orthorhombic AgRe$_{3}$ (Cmmm, No. 65) / vdW-DF-cx / formation energy: 0.44 eV/atom
La2LiZnSi2 (P-6m2) / GGA-PBEsol / formation energy: -0.56 eV/atom
sinoite (disilicon dinitride oxide), +1.5% isotropic strain within the (001) plane / HSE / calculated minimum direct band gap: 6.356 eV
Ga4B2As3Sb3 (P3m1), +1.5% biaxial strain in the (0001) plane / rSCAN (remark: doubtful: the cell isn't fully relaxed) / calculated energy band gap: 0.00 eV
tetragonal Ni$_{2}$SrSi$_{2}$ (I4/mmm, No. 139) / HSE12s / volume: 16.9 Å³/atom
Ag3Au5 (Amm2) / HSE / volume: 17.6 Å³/atom
orthorhombic Mo$_{2}$WVSi$_{8}$ (Pmmm, No. 47) / GGA-PBEsol / bulk modulus K: 213 GPa
cubic W$_{5}$Ta$_{3}$ (Im$\bar{3}$m, No. 229) / optB86b-vdW / N(E) within ~0.2 eV of E$_{F}$: 0.487 states/eV per atom
trigonal MoTiS$_{3}$Se (P3m1, No. 156), +0.75% strain applied along the [11$\bar{2}$0] axis / vdW-DF-cx / N(E) within ~0.2 eV of E$_{F}$: 0.360 states/eV per atom / strain energy: 0.544 meV atom⁻¹ / uniaxial stress σ (positive in tension): 1.184 GPa
trigonal YCa$_{2}$S$_{3}$ (P$\bar{3}$m1, No. 164) / HSE / formation energy: -2.27 eV/atom
rhombohedral SnCaTe$_{2}$ (R$\bar{3}$m, No. 166) / GGA-PBEsol (remark: doubtful) / average ε$_{∞}$: 12.53 / lattice thermal conductivity (κ$_{xx}$ + κ$_{yy}$ + κ$_{zz}$)/3 at 300 K: 3.148 W/m-K / phonon thermal conductivity perpendicular to the c-axis at 300 K: 3.062 W/m-K / c-axis lattice thermal conductivity at 300 K: 3.321 W/m-K / average κ$_{L}$ at 300 K (isotopically pure): 3.210 W/m-K / static refractive index n(0) averaged over directions: 3.540
orthorhombic Zn$_{4}$CdMgSe$_{6}$ (Pmm2, No. 25) / GGA-PBEsol / transverse sound velocity v$_{t}$ of the polycrystalline aggregate: 2.119 km s⁻¹ / θ$_{D}$^el: 245.8 K